First-principles data

When Ir2O3F (space group C2/m, no. 12) is calculated with r2SCAN, the theoretical density is 11.03 g/cm3, the energy above the convex hull of competing phases is 53 meV per atom, the atomization energy per atom is 4.94 eV atom⁻¹ and the DOS at EF is 0.46 per eV per atom.
When Ir4Si3 (iridium silicide) (space group P-3m1, no. 164) is calculated with r2SCAN, the theoretical density is 14.25 g/cm3, the energy above the convex hull of competing phases is 120 meV per atom, the atomization energy per atom is 6.65 eV atom⁻¹ and the DOS at EF is 0.17 per eV per atom.
We ran r2SCAN+rVV10 on VAuSb (vanadium gold antimonide) (space group P4/nmm, no. 129) and found that its theoretical density is 10.66 g/cm3, its atomization energy per atom is 4.03 eV atom⁻¹ and its DOS at EF is 0.559 per eV per atom.
We ran r2SCAN on MnNi3Si8 (manganese nickel silicide) (space group Pm-3m, no. 221) and found that its theoretical density is 4.84 g/cm3, its energy above the convex hull of competing phases is 19 meV per atom, its atomization energy per atom is 4.85 eV atom⁻¹ and its DOS at EF is 0.29 per eV per atom.
We ran PBEsol on Ni3Pd5Cu4 intermetallic (space group P4/mmm, no. 123) and found that its theoretical density is 10.63 g/cm3, its energy above the convex hull of competing phases is 30 meV per atom and its DOS at EF is 0.77 per eV per atom.
We ran r2SCAN on RaSnWO6 (radium tin tungsten oxide) (space group Pnma, no. 62) and found that its theoretical density is 8.12 g/cm3, its energy above the convex hull of competing phases is 104 meV per atom and its atomization energy per atom is 5.71 eV atom⁻¹.
We ran r2SCAN+rVV10 on Lu2Cu2MgS5 (lutetium copper magnesium sulfide) (space group Cmcm, no. 63) and found that its theoretical density is 6.17 g/cm3 and its atomization energy per atom is 4.99 eV atom⁻¹.
When Na2In3Bi3 (space group P3m1) is calculated with PBEsol, the theoretical density is 6.59 g/cm3, the energy above the convex hull of competing phases is 49 meV per atom and the DOS at EF is 0.13 per eV per atom.
We ran r2SCAN on CdAs (space group Pbca) and found that its theoretical density is 6.49 g/cm3, its energy above the convex hull of competing phases is 11 meV per atom and its atomization energy per atom is 2.13 eV atom⁻¹. Experiment gives CdAs (Pbca) a density of 6.63 g/cm³ (orthorhombic).
When Sc2ZrSnO6 (scandium zirconium tin oxide) (space group P1, no. 1) is calculated with r2SCAN, the theoretical density is 5.21 g/cm3 and the atomization energy per atom is 6.63 eV atom⁻¹.
We ran r2SCAN+rVV10 on LaCuSiTe4 (space group P4/nbm) and found that its theoretical density is 5.83 g/cm3, its energy above the convex hull of competing phases is 60 meV per atom and its atomization energy per atom is 4.02 eV atom⁻¹.
We ran r2SCAN on Hf3In2Ga intermetallic (space group P2_1, no. 4) and found that its theoretical density is 11.21 g/cm3, its energy above the convex hull of competing phases is 43 meV per atom, its atomization energy per atom is 4.78 eV atom⁻¹ and its DOS at EF is 0.45 per eV per atom.
When La3NbS5 (space group P21/m) is calculated with r2SCAN+rVV10, the theoretical density is 5.10 g/cm3, the energy above the convex hull of competing phases is 105 meV per atom, the atomization energy per atom is 6.02 eV atom⁻¹ and the DOS at EF is 0.24 per eV per atom.
We ran r2SCAN+rVV10 on 3R-NbSe2 and found that its theoretical density is 6.17 g/cm3, its energy above the convex hull of competing phases is -47 meV per atom, its atomization energy per atom is 5.07 eV atom⁻¹ and its DOS at EF is 0.36 per eV per atom. Experimentally, NbSe2 (2H, P63/mmc) has a density of 6.3 g/cm³.
We ran PBEsol on Mn2Be intermetallic (space group I4/mcm, no. 140) and found that its theoretical density is 7.15 g/cm3, its energy above the convex hull of competing phases is 77 meV per atom and its DOS at EF is 0.95 per eV per atom.
We ran r2SCAN on TaCrC (tantalum chromium carbide) (space group R-3m, no. 166) and found that its theoretical density is 10.88 g/cm3, its energy above the convex hull of competing phases is 178 meV per atom, its atomization energy per atom is 6.63 eV atom⁻¹ and its DOS at EF is 0.20 per eV per atom.
We ran r2SCAN on Mn4BiAs2 (manganese bismuth arsenide) (space group R-3m, no. 166) and found that its theoretical density is 6.86 g/cm3, its atomization energy per atom is 3.27 eV atom⁻¹ and its DOS at EF is 0.25 per eV per atom.
When CsZr2F9 (cesium zirconium fluoride) (space group I-42m, no. 121) is calculated with r2SCAN+rVV10, the theoretical density is 3.84 g/cm3 and the atomization energy per atom is 5.65 eV atom⁻¹.
When BiIn3Te6 (bismuth indium telluride) (space group P-31m, no. 162) is calculated with r2SCAN+rVV10, the theoretical density is 5.99 g/cm3, the energy above the convex hull of competing phases is 29 meV per atom and the atomization energy per atom is 2.90 eV atom⁻¹.
When ScMg3W6Si8 (space group P1) is calculated with r2SCAN, the theoretical density is 8.67 g/cm3, the energy above the convex hull of competing phases is 75 meV per atom, the atomization energy per atom is 5.48 eV atom⁻¹ and the DOS at EF is 0.34 per eV per atom.
When CoCrZrO5 (cobalt chromium zirconium oxide) (space group Cc, no. 9) is calculated with r2SCAN+U, the theoretical density is 5.34 g/cm3 and the energy above the convex hull of competing phases is 147 meV per atom.
When SrC2 (strontium carbide) (space group C2/m, no. 12) is calculated with r2SCAN+rVV10, the theoretical density is 3.24 g/cm3, the energy above the convex hull of competing phases is 29 meV per atom and the atomization energy per atom is 5.93 eV atom⁻¹. Experimentally, SrC2 (I4/mmm) has a density of 3.19 g/cm³ (pycnometry).
We ran r2SCAN+U on NiCoIr2O6 (nickel cobalt iridium oxide) (space group Pmn2_1, no. 31) and found that its theoretical density is 9.74 g/cm3, its energy above the convex hull of competing phases is 54 meV per atom and its DOS at EF is 0.30 per eV per atom.
We ran r2SCAN+U on Ru2VO6 (ruthenium vanadium oxide) (space group Pnnm, no. 58) and found that its theoretical density is 6.23 g/cm3 and its energy above the convex hull of competing phases is 27 meV per atom.